First-principles data

formula & system & theory & remark & result \\
\hline
polar orthorhombic (Pca21) ZrO$_2$ with Nb on 12.5% of the cation sites and N on 6.25% of the anion sites & stress-free, one quasi-random Zr28Nb4O60N4 cell & HSE06 & not checked against measurements & calculated band gap (counting any defect levels) 4.0 eV \\
rock salt GaN with Mg on 4.17% of the cation sites and Nb on 2.08% of the cation sites & stress-free, one quasi-random Ga45Mg2NbN48 cell & PBEsol & the same calculation in HSE06 missed its lab check & calculated band gap (counting any defect levels) 0.6 eV \\
scandium-doped zinc blende GaN, 37.5 at.% on the cation sublattice & stress-free, one quasi-random Ga30Sc18N48 cell & HSE06 on r2SCAN+rVV10 geometries & this method missed its lab check & calculated band gap (counting any defect levels) 3.8 eV \\
polar o-ZrO$_2$ with 6.25% of the cations replaced by Gd and 1.56% of the O sites left vacant as compensation & clamped to the polar phase's (001) plane at -2% biaxial strain, in its own lowest orientation, one quasi-random Zr30Gd2O63 cell & HSE06 on r2SCAN+rVV10 geometries & not checked against measurements; 4f levels left out & calculated band gap (counting any defect levels) 5.0 eV \\
O-deficient, La-doped monoclinic Hf$_{0.5}$Zr$_{0.5}$O$_2$ (P21/c), 6.25% of cation sites holding La and 1.56% of O sites empty for charge neutrality & clamped to the polar phase's (111) plane at -3% biaxial strain, in its own lowest orientation, one quasi-random Hf15Zr15La2O63 cell & HSE06 on r2SCAN+rVV10 geometries & not checked against measurements & calculated band gap (counting any defect levels) 5.2 eV \\
Ga-doped rocksalt Al$_{0.75}$Sc$_{0.25}$N with 16.7% of the cation sites substituted & stress-free, one quasi-random Al28Sc12Ga8N48 cell & r2SCAN+rVV10 & the same calculation in HSE06 missed its lab check & calculated band gap (counting any defect levels) 2.3 eV \\
wurtzite GaN with Li on 2.08% of the cation sites and Zr on 4.17% of the cation sites & stress-free, one quasi-random Ga45Zr2LiN48 cell, lowest unconstrained path found for polarization reversal in 48 formula units & HSE06 on r2SCAN+rVV10 geometries & - & calculated band gap (at the transition state) 2.8 eV \\
monoclinic P21/c HfO$_2$ co-doped with In (3.12%) and Nb (3.12%) on the cation sublattice & stress-free, one quasi-random Hf30InNbO64 cell & HSE06 on r2SCAN+rVV10 geometries & not checked against measurements & calculated band gap (counting any defect levels) 4.5 eV \\
antipolar orthorhombic (Pbca) HfO$_2$ doped with 6.25 cat.% Al, charge-compensated by oxygen vacancies on 1.56% of the O sites & clamped to the polar phase's (111) plane at -3% biaxial strain, in its own lowest orientation, one quasi-random Hf30Al2O63 cell & HSE06 on r2SCAN+rVV10 geometries & not checked against measurements & calculated band gap (counting any defect levels) 5.1 eV \\
Ca/Ta co-substituted wurtzite GaN with cation-site fractions of 8.33% Ca and 4.17% Ta & stress-free, one quasi-random Ga42Ca4Ta2N48 cell & HSE06 & this method missed its lab check & calculated band gap (counting any defect levels) 2.8 eV \\
wurtzite AlN with Si on 6.25% of the cation sites and compensating vacancies on 2.08% of the cation sites & (0001) film at +2% biaxial strain, one quasi-random Al44Si3N48 cell & r2SCAN+rVV10 & the same calculation in HSE06 missed its lab check & calculated band gap (counting any defect levels) 3.1 eV \\
Lu-doped wurtzite AlN with Lu on 8.33% of cation sites & (0001) film at +2% biaxial strain, one quasi-random Al44Lu4N48 cell, lowest unconstrained path found for polarization reversal in 48 formula units & HSE06 on r2SCAN+rVV10 geometries & - & calculated band gap (at the transition state) 4.4 eV \\